B_i in amorphous W4N, relaxed from the largest voids, mean over sites by r2SCAN (remark: a learned potential made the glass) => B Bader charge at the local minimum -0.65 e, VB(B), relaxed site 8.7 Å³, magnetic moment of B at rest (not at a saddle point) 0 μB, nearest-neighbor distance of B in the relaxed structure 1.92 angstrom